Computed values

| crystal | system | theory | remark | result |
|---|---|---|---|---|
| SiO₂(101) (α-cristobalite, single SiOH: 4.9 nm⁻²) | O atom (in C13H17HfO4; bonded to 2 O) of the adsorbed product of the step O-Hf(MeCp)2(OMe)* + O3 → O-Hf(MeCp)(OMe)(MeCpO3)* (earlier: Hf(MeCp)2Me(OMe) binds at O-H and loses Me as CH4), θ = 0.61 nm⁻² | HSE06 ΔSCF on r2SCAN+rVV10 geometries | its lab check passed, but had no case like this; the product may have lower forms; less sure, as electrons probably drifted into a level that the hole pulls down | O 1s XPS binding energy referred to the vacuum level of the surface before adsorption and calibrated to a single measured peak 540.36 eV; O 1s CLS relative to the substrate component 2.41 eV |
| hydroxylated α-Al2O3(0001), with 15.3 bridging OH per nm² | surface O atom (bonded to H and 2 Al, and to Al of the adsorbate; level with the adsorbate-free surface's top heavy atom; one of 2 alike) beside the adsorbed product of the step O-AlCl2* + H2O → O-AlCl(OH)* + HCl (earlier: AlCl3 monomer binds at O-H and loses Cl as HCl), coverage 0.73 per nm² | r2SCAN ΔSCF on r2SCAN+rVV10 geometries | its lab check passed, but had no case like this; the product may have lower forms | O 1s XPS binding energy referred to the vacuum level of the surface before adsorption and calibrated to a single measured peak 536.58 eV; O 1s CLS relative to the substrate component 2.34 eV; initial-state component of the O 1s binding energy shift with respect to the substrate line 1.57 eV; relaxation contribution to the O 1s chemical shift with respect to the substrate peak 0.77 eV |
| hydroxylated (-111) face of monoclinic-phase HfO₂ bearing 2.3 terminal and 2.3 bridging OH groups per square nanometer | surface O atom (bonded to 3 Hf, and to Ru of the adsorbate; 1.4 Å below the adsorbate-free surface's top heavy atom; one of 2 alike) beside the adsorbed product of the step O-H* + Ru(EtCp)2 → O-Ru(EtCp)* + EtCpH, θ = 0.76 nm⁻² | PBEsol ΔSCF on r2SCAN+rVV10 geometries | its lab check passed, but had no case like this; the product may have lower forms | O 1s XPS binding energy referred to the vacuum level of the surface before adsorption and calibrated to a single measured peak 535.30 eV; O 1s CLS relative to the substrate component -0.05 eV |